Calculated properties

Within PET-OMat-S (machine-learned potential), LiSSbSe (#9) (remark: doubtful: the cell and its end members may not have kept one structure) is found to have a mixing enthalpy with respect to C2/c LiSbS2 and C2/c LiSbSe2 of -1.380 meV/atom.